Calculated properties

Task: estimate the r²SCAN result for MnZn₃ [Pm3̄m, No. 221] (remark: not the ground state).
Answer: net spin moment 0.80 μB per atom